First-principles data

silyl-transfer reaction ZrF$_4$ + Si$_2$H$_6$ → Zr(SiH$_3$)F$_3$ + SiH$_3$F in the gas phase
functional: ωB97M-V//ωB97X-D3(BJ)
remark: not checked against measurements
reaction enthalpy at 298 K: 96.6 kJ/mol
Gibbs energy of reaction at 100 °C and 1 bar: 89.6 kJ/mol
Gibbs energy of reaction at 200 °C and 1 bar: 88.5 kJ/mol
Gibbs energy of reaction at 300 °C and 1 bar: 87.5 kJ/mol
Gibbs energy of reaction at 400 °C and 1 bar: 86.7 kJ/mol

the gas-phase ligand exchange TiCl4 + SiH2I2 → TiCl3I + SiH2ClI
functional: PW6B95-D3(BJ)//ωB97X-D3(BJ)
remark: not checked against measurements
reaction enthalpy at 298 K: -4.3 kJ/mol

gas-phase reaction AlBr3 → AlBr2 + Br
functional: r2SCAN+rVV10//PBE0-D3(BJ)
remark: not checked against measurements
reaction enthalpy at 298 K: 400.4 kJ/mol

gas-phase abstraction SiH(N(CH3)2)3 + OH → Si(N(CH3)2)3 + H2O
functional: PW6B95-D3(BJ)//ωB97X-D3(BJ)
reaction enthalpy at 298 K: -99.6 kJ/mol

the gas-phase ligand exchange RhF6 + AlH(CH3)2 → RhHF5 + Al(CH3)2F
functional: r2SCAN-D4//ωB97X-D3(BJ)
remark: not checked against measurements; a species has a lower, rearranged form
reaction enthalpy at 298 K: -216.7 kJ/mol

exchange reaction Ga(CH$_3$)$_3$(g) + TiCl$_4$(g) → Ga(CH$_3$)$_2$Cl(g) + Ti(CH$_3$)Cl$_3$(g)
functional: PW6B95-D3(BJ)//ωB97X-D3(BJ)
remark: not checked against measurements
reaction enthalpy at 298 K: 3.3 kJ/mol

gas-phase reaction Al(N(CH3)2)2(MeCp) → Al(N(CH3)2)(MeCp) + N(CH3)2
functional: ωB97M(2)//PBE0-D3(BJ)
remark: not checked against measurements
reaction enthalpy at 298 K: 357.9 kJ/mol

gas-phase reaction SiHCl3 → SiCl3 + H
functional: ωB97M-V//PBE0-D3(BJ)
remark: not checked against measurements
reaction enthalpy at 298 K: 387.9 kJ/mol

gas-phase reaction PhEt → cyclo[C(CH2)CHCHCHCHCH] + CH3, PhEt: ethylbenzene
functional: RPBE//PBE0-D3(BJ)
reaction enthalpy at 298 K: 280.8 kJ/mol

the gas-phase oxidative addition Ru(CO)4 + SiH2Cl2 → RuH(SiHCl2)(CO)4
functional: PBE0-D3(BJ)//ωB97X-D3(BJ)
remark: the same calculation in ωB97M-V missed its lab check on transition metals' reaction enthalpies
reaction enthalpy at 298 K: -152.0 kJ/mol

formation of SiH$_2$(CH$_2$CH$_3$)(N(CH$_3$)$_2$) and AlH(C$_2$H$_5$)$_2$ from SiH$_3$N(CH$_3$)$_2$ and Al(C$_2$H$_5$)$_3$ by gas-phase ligand exchange
functional: r2SCAN-D4//ωB97X-D3(BJ)
remark: not checked against measurements
reaction enthalpy at 298 K: -9.9 kJ/mol

exchange reaction SiH$_2$Cl$_2$(g) + BH$_3$(g) → SiH$_3$Cl(g) + BH$_2$Cl(g)
functional: PW6B95-D3(BJ)//ωB97X-D3(BJ)
remark: not checked against measurements
reaction enthalpy at 298 K: -8.0 kJ/mol

gas-phase reaction CH3N(CH3)CH2CHNCH3 → HN(CH3)2 + CH2CHNCH2
functional: rev-vdW-DF2//PBE0-D3(BJ)
remark: not checked against measurements
reaction enthalpy at 298 K: 78.2 kJ/mol

the gas-phase reaction InEt2(hmds) + H2O → InEt2(OH) + SiMe3(NHSiMe3), hmds: bis(trimethylsilyl)amido
functional: PBE0-D3(BJ)
remark: not checked against measurements
reaction enthalpy at 298 K: 3.3 kJ/mol
reaction entropy at 298 K and 1 bar: 52 J/(mol K)

ligand redistribution SiBr₄(g) + AlCl₃(g) → SiBr₃Cl(g) + AlBrCl₂(g)
functional: CCSD(T)//ωB97X-D3(BJ)
remark: not checked against measurements
reaction enthalpy at 298 K: -4.0 kJ/mol

gas-phase reaction NH3 + Si(OH)3(Si(OH)3) → SiH(OH)3 + Si(OH)3(NH2), second reactant: a molecular model of an oxygen vacancy, which is an Si-Si bond; surface modeled: silica
functional: r2SCAN-D4//ωB97X-D3(BJ)
remark: not checked against measurements
reaction enthalpy at 298 K: -89.1 kJ/mol